1. Sc$_3$AuO (Imma, orthorhombic), (130) facet: r²SCAN+rVV10 work function 3.20 eV
2. ZnIn$_2$SnO$_6$ (R3, rhombohedral): r²SCAN volume 12.0 Å³ per atom
3. CuIn$_3$P$_2$Se$_2$ (P-4m2, tetragonal): r²SCAN+rVV10 energy of formation -0.44 eV per atom
4. double perovskite Sr$_2$CaTeO$_6$: r²SCANh net moment 0.00 μB per atom
5. YTaO$_4$ (I4$_1$/amd, tetragonal): r²SCAN+rVV10 net moment 0.00 μB per atom
6. arsenopyrite-type RuSbTe (P2$_1$/c, monoclinic): r²SCAN lattice thermal conductivity in its best direction at 300 K by the Boltzmann equation in r2SCAN 18.85 W/(m K)
7. V$_5$Si$_3$N (P6$_3$/mcm, hexagonal), (0001) facet: r²SCAN work function 3.73 eV
8. Zn3MoN4 (Pmn21): G₀W₀@r²SCAN (with r²SCAN's spin-orbit coupling added) computed least direct gap by G0W0 with spin-orbit coupling 3.57 eV, computed excess of the least direct gap over the band gap by G0W0 with spin-orbit coupling 0.24 eV
9. Tm2CoIn8 (P4/mmm): r²SCAN (remark: 4f moments left out; the magnetic order is undecided) net moment 0.00 μB per atom
10. Sn$_2$TeS$_2$ (Ama2, orthorhombic): r²SCAN+rVV10 free path beyond which half of the heat is carried at 300 K by the Boltzmann equation in r2SCAN 3.6 nm, share of the heat-carrying phonons' scattering that is by four-phonon collisions at 300 K by the Boltzmann equation in r2SCAN 16.4 %
11. cristobalite-type BAsO$_4$: a fit to the RPA's screening (on r²SCAN's bands) inverse range of the screening 1.41 Å⁻¹
12. In$_5$SnSb$_3$Te (C222$_1$, orthorhombic): r²SCAN+rVV10 energy of formation -0.20 eV per atom
13. CdVO$_3$Cl (Pnma, orthorhombic): r²SCAN+rVV10 holes' least distance to the next band, among the states near their edge 0.00 eV, hole mass in the lightest direction 4.42 mₑ, hole mass in the heaviest direction 8.48 mₑ, distance from the holes' edge to the other spin's 0.00 eV, holes' distance to the next band at their edge 0.11 eV
14. La$_5$AlSi$_2$O$_{13}$ (Pm, monoclinic), (010) facet: r²SCAN (remark: may be polar) surface energy 1.97 J/m²
15. Y$_4$Cu$_2$Cd$_3$ (P2/m, monoclinic): r²SCAN resistivity at 300 K of a square wire 8 nm wide in r2SCAN, with any correction for spin-orbit coupling 44.1 μΩ cm, Drude lifetime of the electrons at 300 K 7.57 fs, phonon-limited resistivity at 77 K by Ziman's formula in r2SCAN, with any correction for spin-orbit coupling 11.09 μΩ cm, plasma energy in r2SCAN 3.48 eV, rise of the phonon-limited resistivity with temperature at 300 K in r2SCAN, with any correction for spin-orbit coupling 0.345 % per K, ratio of the highest to the lowest resistivity by direction in r2SCAN, with any correction for spin-orbit coupling 2.95
16. InAl$_2$P$_3$ (Cc, monoclinic), temperature: 300: Boltzmann equation in r²SCAN mean lattice thermal conductivity at 300 K by the Boltzmann equation in r2SCAN 24.44 W/(m K), lattice thermal conductivity in its worst direction at 300 K by the Boltzmann equation in r2SCAN 21.86 W/(m K), ratio of the best direction's lattice thermal conductivity to the worst's at 300 K by the Boltzmann equation in r2SCAN 1.19, mean width of the phonons, as a share of their frequency, at 300 K by the Boltzmann equation in r2SCAN 0.48 %, share of the lattice thermal conductivity that is tunnelling between modes at 300 K by the Boltzmann equation in r2SCAN 0.46 %
17. ordered Hg$_{0.25}$Zn$_{0.75}$Te (I-42m, tetragonal): r²SCAN+rVV10 hydrostatic piezoelectric coefficient 0.0 pC/N, largest piezoelectric shear coefficient 1.0 pC/N, largest coupling of a shear thickness vibration 0.0 %
18. Li$_5$CuAl$_2$ (Pbam, orthorhombic): r²SCAN density 2.03 g/cm³, energy above competing phases 45 meV/atom, cohesive energy 2.48 eV/atom, states at Fermi level 0.30 per eV per atom
19. Bi$_2$TiO$_5$ (Cmc2$_1$, orthorhombic): Boltzmann equation in r²SCAN share of the lattice thermal conductivity that is tunnelling between modes at 300 K by the Boltzmann equation in r2SCAN 35.28 %, ratio of the best direction's lattice thermal conductivity to the worst's at 300 K by the Boltzmann equation in r2SCAN 1.40, lattice thermal conductivity in its worst direction at 300 K by the Boltzmann equation in r2SCAN 1.12 W/(m K), mean width of the phonons, as a share of their frequency, at 300 K by the Boltzmann equation in r2SCAN 6.02 %, mean lattice thermal conductivity in r2SCAN at 300 K 1.34 W/(m K)
20. YAlSe$_3$ (P2$_1$/c, monoclinic): HSE computed band gap 2.62 eV
21. Sr2AlTaO6 (P4/mmm), gap: own, wavelength: 589, thickness: 500: r²SCAN computed height of the onset of absorption above the band gap 2.31 eV, computed Kane energy of the transition across the least direct gap 0.00 eV, refractive index at 589 nm 1.95, birefringence at 589 nm 0.056
22. ordered Mg$_{0.8}$Zn$_{0.2}$Se (R3m, rhombohedral): AMSET without the carriers' screening of phonons (r²SCAN's bands fitted to HSE06's, with spin-orbit coupling) share of polar phonons in the pure crystal's scattering of holes at 900 K 90 %, ratio of the best axis's peak power factor with holes at 900 K by AMSET to the worst axis's at that doping 6.3, peak power factor with holes at 900 K by AMSET along the best axis 5.1 μW/(cm K²), conductivity with 10¹⁹ holes per cm³ at 900 K by AMSET 3 S/cm, mobility with 10¹⁹ holes per cm³ at 900 K by AMSET 2 cm²/(V s)
23. CaPo (Fm-3m): r²SCAN lattice thermal conductivity along a at 300 K by the Boltzmann equation in r2SCAN 8.04 W/(m K), lattice thermal conductivity along b at 300 K by the Boltzmann equation in r2SCAN 8.04 W/(m K), lattice thermal conductivity along c at 300 K by the Boltzmann equation in r2SCAN 8.04 W/(m K), free path beyond which half of the heat is carried at 300 K by the Boltzmann equation in r2SCAN 72.0 nm, mean lattice thermal conductivity with one isotope of each element at 300 K by the Boltzmann equation in r2SCAN 8.06 W/(m K), share of the heat-carrying phonons' scattering that is by four-phonon collisions at 300 K by the Boltzmann equation in r2SCAN 19.8 %
24. BaPd2InSn (P4/nmm), (101) surface: r²SCAN (remark: perhaps lowered by a distortion) surface energy 0.80 J/m²
25. SrGeTeO6 (P312): r²SCAN density 5.24 g/cm³, cohesive energy 4.75 eV/atom
26. LuN (Fm-3m, cubic): r²SCAN net moment 0.00 μB per atom
27. Ce$_3$SbSe$_2$ (P-3m1, trigonal): r²SCAN volume 29.7 Å³ per atom
28. Cu$_2$BeGeTe$_4$ (I-4, tetragonal): Boltzmann equation in r²SCAN+rVV10 share of the lattice thermal conductivity that is tunnelling between modes at 300 K by the Boltzmann equation in r2SCAN 0.46 %, ratio of the best direction's lattice thermal conductivity to the worst's at 300 K by the Boltzmann equation in r2SCAN 1.08, lattice thermal conductivity in its worst direction at 300 K by the Boltzmann equation in r2SCAN 12.02 W/(m K), mean width of the phonons, as a share of their frequency, at 300 K by the Boltzmann equation in r2SCAN 0.95 %, mean lattice thermal conductivity at 300 K by the Boltzmann equation in r2SCAN 12.65 W/(m K), mean lattice thermal conductivity in r2SCAN with dispersion forces at 300 K in grains of 20 nm 2.37 W/(m K)
29. TiVP (Pnma, orthorhombic): r²SCAN energy of formation -1.18 eV per atom
30. LiMoS2 (P-1): r²SCAN+rVV10 energy of formation -1.16 eV per atom
31. YAl$_3$N$_4$ (Cm, monoclinic): r²SCAN density 3.84 g/cm³, energy above competing phases 276 meV/atom, cohesive energy 5.69 eV/atom
32. HoCo₄Ni (P6̄m2, hexagonal): r²SCAN energy of formation -0.13 eV per atom